- Al4Si3O12 (C2/m): r²SCAN density 3.81 g/cm³, energy above competing phases 116 meV/atom, cohesive energy 6.35 eV/atom
- MgTe3Zr2 (R3m): r²SCAN density 6.56 g/cm³, cohesive energy 4.26 eV/atom, states at Fermi level 0.093 per eV per atom
- Ca2O9ScSr6 (P-31m): r²SCAN density 4.75 g/cm³, energy above competing phases 76 meV/atom, cohesive energy 5.48 eV/atom, states at Fermi level 0.14 per eV per atom
- LiAl2PS2 (Pnnm): r²SCAN density 2.13 g/cm³, energy above competing phases 20 meV/atom, cohesive energy 4.22 eV/atom
- AlCLi2 (R3m), ISPIN = 1: r²SCAN density 1.37 g/cm³, cohesive energy 3.58 eV/atom, states at Fermi level 0.368 per eV per atom
- As2S4Tm5 (P2/m): r²SCAN density 7.33 g/cm³, energy above competing phases 10 meV/atom, states at Fermi level 0.17 per eV per atom
- Aurivillius-phase Bi2O9W2 (Pbcn): r²SCAN density 8.73 g/cm³, energy above competing phases -4 meV/atom, cohesive energy 5.54 eV/atom
- AlGe5Ni3Zn (Immm): GGA-PBEsol density 7.17 g/cm³, energy above competing phases 62 meV/atom, states at Fermi level 0.34 per eV per atom